Calculated properties

We ran r2SCANh on ordered K₀.₂₅Na₀.₇₅O₂ (space group C2/m) and found that its largest atomic moment is 0.31 μB and its magnetisation is 0.00 T.